First-principles data

| Formula | Symmetry | System | Functional | Calculated band gap [eV] |
|---|---|---|---|---|
| rhombohedral CsNaBr2 | R-3m | at 3 GPa | HSE06 | 5.39 |
| orthorhombic MgCdSTe | Pmm2 | (001) plane strained biaxially by -4.5%, remaining dimensions unchanged | revPBE0 | 2.66 |